Computed values

At the rev-vdW-DF2 level, the reaction CH3CH2I* → CH2CH2I* + H* on Mo(110) precovered with 10.7 O per nm² (1.12 nm² cell) (remark: this method missed its lab check on clean surfaces' barriers; the layer has a lower arrangement that the search missed; the barrier may be too high, as the path starts above the reactants' lowest state; the layer rearranges into a higher form than its reference, and a lower one may exist; further bonds break past the saddle) shows a forward barrier E$_a$,fwd, referenced to the adsorbed reactant of 1.18 eV. According to r2SCAN on HSE06 geometries, ruthenium on the aluminum site (Ru$_\text{Al}$) in corundum (Al$_2$O$_3$) (q = +1, S = 1, approximate C1 symmetry) has a net unpaired spin on all aluminum atoms combined of 0.03 electrons, a net unpaired spin on all oxygen atoms combined of 0.47 electrons and a net unpaired spin on all ruthenium atoms combined of 1.50 electrons. According to r2SCAN+rVV10 on rescaled rev-vdW-DF2 geometries, atomic Si on the stepped Ru(10-15) surface (1.0 Si atoms/nm², most stable site) (remark: the same calculation in rev-vdW-DF2 missed its lab check on pure metals) has an E$_{ads}$ of Si vs. bulk Si, negative if exothermic of -2.21 eV. According to PBEsol on r2SCAN geometries, Ge on Nb's site in amorphous NbN (mean over sites) (remark: not checked against measurements; a learned potential made the glass; some hops differ from the host atom's; other atoms move most in some hops; some hops don't start from their lowest state; sites were chosen for an easy hop of the host's atom) has an activation energy offset from niobium self-diffusion by vacancy hopping (migration energy difference minus vacancy binding energy) of -0.77 eV. At the LAK on r2SCAN geometries level, an O atom (bonded to 2 In and 2 Zn; to 3 In and 1 Zn without the defect; 2.73 Å from the defect) at interstitial H (charge -1; as H on metal; nearest metals In at 1.9 Å, In at 1.9 Å, In at 2.3 Å, In at 3.0 Å and Zn at 3.6 Å) in amorphous In-Zn oxide (In:Zn = 5:1) (remark: such values missed their lab check; a learned potential made the glass; usually not the lowest form at this charge) shows a NQCC C_Q for ¹⁷O of -2.69 MHz. At the ωB97M-V/C-PCM//B3LYP-D4 level, the Si–C bond-breaking reaction of Si(OH)$_3$-CH$_2$Si(OH)$_3$ (a cluster modeling SiC or SiCO) with HF$_2$⁻ in water (3 added explicit waters, c(etchant) = 1 mol/L, along the associative path) (remark: this method missed its lab check; the change with temperature is unreliable) shows a log10 of the per-bond transition state theory rate in s⁻¹ at 80 °C in 1 M etchant of -9.7. At the r2SCAN molecular dynamics level, a primary knock-on nitrogen atom in BN (hexagonal BN structure, bonded to 3 B, 192-atom cell at 0 K, at r2SCAN+rVV10's lattice, kicked about 3° off [0001], 88° from pointing at a bonded neighbour, on a line that passes 0.2 Å from the B atom 3.2 Å ahead) shows a maximum excursion d$_{max}$ of the primary knock-on atom (PKA) following a recoil of 11.9 eV of 1.55 angstrom, a maximum excursion d$_{max}$ of the primary knock-on atom (PKA) following a recoil of 14.3 eV of 1.70 angstrom, a maximum excursion d$_{max}$ of the primary knock-on atom (PKA) following a recoil of 17.2 eV of 1.85 angstrom, a maximum excursion d$_{max}$ of the primary knock-on atom (PKA) following a recoil of 20.6 eV of 2.03 angstrom, a maximum excursion d$_{max}$ of the primary knock-on atom (PKA) following a recoil of 24.8 eV of 2.80 angstrom and a maximum excursion d$_{max}$ of the primary knock-on atom (PKA) following a recoil of 29.7 eV of 2.98 angstrom. At the transition-state theory on PBEsol with r2SCAN+rVV10's prefactor level, an isolated Cu adatom on Al(111) with 25% Ga in the top layer (remark: not checked against measurements; the adatom is metastable, as it's lower once it enters or rearranges the surface; the added element's arrangement is assumed; only a scale, as the barrier is under 3 kT) shows a hopping rate per path in the easiest direction at 100 °C of 1.6e+11 s⁻¹, a hopping rate per path in the easiest direction at 250 °C of 3.7e+11 s⁻¹ and a hopping rate per path in the easiest direction at 400 °C of 5.8e+11 s⁻¹. At the ωB97M-V/SMD//B3LYP-D4 level, the aqueous cleavage of the Sn-O bond of Sn(OH)3-OGa(OH)2(H2O) (a cluster model of an oxide of In, Ga, Zn or Sn, such as IGZO or ITO) by HF with H3O⁺ (3 additional explicit water molecules, 1 M preassociated etchant, incoming ligand binds to the metal first) (remark: this method missed its lab check; the metal has fewer neighbors than in many solids, so may react far more easily than its film; the metal may hold too few waters; ωB97M-V's barriers on metals are below measured ones; forms with a further bridge, which can be much lower, were left out) shows an electronic part (gas phase) of the Gibbs activation barrier at 25 °C of 3.8 kJ/mol, a solvation part of ΔG$_{act}$ (continuum model, T = 25 °C) of 55.4 kJ/mol, a zero-point component ΔE$_{ZPE}$ of the Gibbs activation energy at 25 °C of -0.1 kJ/mol, a thermal enthalpy term in the activation free energy at 25 °C of -0.8 kJ/mol and an entropy term (-TΔS) of the free energy barrier at 25 °C of 0.2 kJ/mol. At the DFT (PBEsol) level, NbSi2 (P6222) (C40 structure, in tension along [2-1-10], other stresses relaxed) (remark: not checked against measurements) shows an engineering tensile strain at peak stress of 20 %. At the LAK on r2SCAN geometries level, an O atom (bonded to 2 Ga and 2 Zn; to 1 Ga and 2 Zn without the defect; 2.96 Å from the defect) at interstitial H (charge +1; as a hydroxyl; nearest metals Ga at 2.2 Å, Zn at 2.4 Å, Zn at 2.4 Å, Zn at 2.5 Å and In at 2.7 Å) in amorphous InGaZnO$_4$ quenched at 3 K/ps (remark: such values missed their lab check; a learned potential made the glass) shows a NQCC C_Q for ¹⁷O of 3.90 MHz. At the HSE06-D3//r2SCAN+rVV10 level, WCl$_5$ on the 2×1 Ge(100) surface, each dimer half OH- and half H-terminated, with the OH ends all on one side of the row (0.78 intact molecules per nm²) (remark: not checked against measurements; a bond of the surface opens) shows a ΔE$_{ads}$ (negative means binding) of -2.44 eV. According to harmonic transition-state theory on optB88-vdW//rev-vdW-DF2, Rh(acac)3* → Rh(acac)2* + acac* on CH$_3$-modified Rh(211) (CH$_3$ coverage 0.6 nm⁻²) (1.78 nm² cell, acac: acetylacetonate) (remark: the same calculation in rev-vdW-DF2 missed its lab check on clean surfaces' barriers; DFT didn't follow the whole path; may be too fast, as any rise to the separated fragments isn't counted) has a log₁₀ of the forward rate constant k$_f$ (s⁻¹) at 200 °C of 3.8, a log₁₀ of the forward rate constant k$_f$ (s⁻¹) at 300 °C of 5.4 and a log₁₀ of the forward rate constant k$_f$ (s⁻¹) at 400 °C of 6.5. According to r2SCAN molecular dynamics, a primary knock-on gallium atom in GaN (P6$_3$mc, No. 186) (wurtzite, knock-on atom bonded to 4 N, 192-atom cell, 0 K, recoil along [-0.52 1 -0.48 0.13] (41° from a bond direction), path passing 0.5 Å from the Ga atom 3.2 Å ahead) has a maximum excursion d$_{max}$ of the primary knock-on atom (PKA) following a recoil of 35.7 eV of 2.69 angstrom, a maximum excursion d$_{max}$ of the primary knock-on atom (PKA) following a recoil of 42.8 eV of 2.86 angstrom, a maximum excursion d$_{max}$ of the primary knock-on atom (PKA) following a recoil of 46.9 eV of 3.39 angstrom and a maximum excursion d$_{max}$ of the primary knock-on atom (PKA) following a recoil of 51.4 eV of 3.05 angstrom. According to LAK ΔSCF on r2SCAN geometries, an O atom (neighbours Ga at 1.81 Å (which has 4 O), Zn at 1.93 Å (4 O), Zn at 1.95 Å (4 O)) in amorphous Ga-Zn-O with Ga:Zn = 2:1 (quenched, defect-free, sample ID 7) (remark: not checked against measurements; a learned potential made the glass) has an oxygen 1s core-level binding energy minus its mean value in the film without defects of -0.96 eV. According to r2SCAN meta-GGA, an O atom (bonded to 2 In and 1 Ga; 2.99 Å from the defect) at an O vacancy holding two H (charge 0; as two H on metals; the missing O was bonded to 2 In and 1 Ga; nearest metals Ga at 1.9 Å, Ga at 2.7 Å, In at 2.9 Å, Ga at 3.2 Å and In at 3.3 Å) in amorphous In-Ga-O with In:Ga = 1:2 (remark: not checked against measurements; a learned potential made the glass; with the core hole its sign may differ) has an O 1s XPS binding energy shift (initial-state approximation) referenced to the mean of all O sites in the defect-free film of -0.15 eV and an O 1s binding energy shift in the initial-state approximation, relative to the same atom without the defect of -0.03 eV.